Simulation summary

With r2SCAN, we obtain for LaCo3Ni2 (space group Cmmm) (remark: doubtful: it includes the strain energy of another functional's geometry) a mixing energy relative to LaNi5 and LaCo5 in the P6/mmm structure of 10.45 meV per atom. Calculations on orthorhombic LaCo4Ni (space group Cmmm, #65) with MACE-MPA-0 (machine-learned potential) (remark: doubtful: the cell and its end members may not have kept one structure) yield a mixing energy relative to LaNi5 and LaCo5 in the P6/mmm structure of 6.415 meV per atom.